First-principles data

* Pb$_2$CPNIBr (Pm): r2SCAN direction-averaged hole mass m$_h$ (harmonic mean) 0.781 m₀